Computed values

tetragonal PdPtS₂ [No. 98] by revTPSS -> energy of mixing from PtS and PdS in the P42/mmc structure -1.102 meV/atom